| crystal | space group | case | method | result |
|---|---|---|---|---|
| HfSiC2 | P3m1 | - | HSE06@PBE | calculated widest gap near the Fermi level 1.586 eV; calculated gap between filled and empty levels 1.586 eV |
| tungsten molybdenum nitride WMoN2 | P-3m1 | (10-10) slab, slab thickness = 9.8 Å | DFT-PBE | work function 4.42 eV |